Compound	Space group	Case	Theory	Remark	Result
Hf4InC2As	P-6m2	(11-20) surface plane, film thickness 6.7 Å	r2SCAN meta-GGA	-	surface energy 2.18 J m-2
V2Rh3	Immm	(001) surface plane, film thickness 20.6 Å	HSE06 hybrid DFT	-	average DOS within approximately ±0.2 eV of the Fermi level 0.694 states/eV per atom
Ta4Al2CN	P-3m1	(11-20) surface plane, film thickness 4.5 Å	DFT (PBEsol)	-	work function Φ 3.83 eV
MgZnLa2Sn2	Immm	-	PET-OMat-S (machine-learned potential)	-	bulk modulus 52 GPa
Pb2Sn2HgS5	Cm	-	DFT (PBEsol)	-	min. optical phonon freq. at Γ (imag. as negative) 26.57 cm⁻¹
Hf2ZrNbN4	P-6m2	point defect W_Zr, substituted fraction x = 1/4	DFT (PBEsol)	-	average DOS within approximately ±0.4 eV of the Fermi level 0.345 states/eV per atom
NbMo2Se6	-	sheet	r2SCAN+D3(BJ)	-	IP 5.62 eV
Cd6Se5Te	P31m	(10-10) surface plane, film thickness 19.6 Å	r2SCAN meta-GGA	-	calculated direct band gap 1.450 eV
FePt5	P4/mmm	(101) surface, 8.0 Å film	MEAM (force field)	-	surface energy 2.30 J m-2
Hf4Fe	-	film, in (100) orientation,, t ≈ 12 Å, outermost Hf atoms replaced with Zr	DFT (PBEsol)	-	average DOS within approximately ±0.2 eV of the Fermi level 1.062 states/eV per atom
rhombohedral silver fulminate (AgNCO)	-	-	rSCAN	doubtful: it includes the strain energy of another functional's geometry	formation energy per atom 0.31 eV per atom
Hf3Pt4Si4	C2/m	point defect Ga_Si (next to 3 Hf and 6 Pt), substituted fraction x = 1/12	mBEEF	-	average DOS within approximately ±0.4 eV of the Fermi level 0.300 states/eV per atom